crystal & case & theory & remark & spacing between cation layers 1 and 2 (counted from the surface, mean of both faces) [Å] & spacing between cation layers 2 and 3 (counted from the surface, mean of both faces) [Å] & spacing between cation layers 3 and 4 (counted from the surface, mean of both faces) [Å] & spacing between cation layers 4 and 5 (counted from the surface, mean of both faces) [Å] \\
\hline
free-standing (100)-oriented film of polar orthorhombic HfO$_{2}$ (Pmn21, 8 cation layers thick) & indexed with a = 3.4 Å, b = 5.1 Å, c = 3.8 Å, coverage of 3 H$_{2}$O per 39 Å² on each surface & r²SCAN+rVV10 & not checked against measurements & 1.636 & 1.732 & 1.688 & 1.720 \\